| crystal | symmetry | theory | remark | energy of mixing from MgSe and ZnSe in the Fm-3m structure [meV/atom] |
|---|---|---|---|---|
| ordered Mg0.25Zn0.75Se | Pm-3m, cubic | PBE | doubtful: the cell and its end members may not have kept one structure | 8.868 |